DFT results

CNNb₂Ti₂ (Pm) by r2SCAN+D3(BJ) → density of states within about 0.2 eV of the Fermi energy 0.438 states/eV per atom
HfInMg₂Rh₄ (P4/mmm) by PET-OMat-S (machine-learned potential) → V/N 16.1 Å^3/atom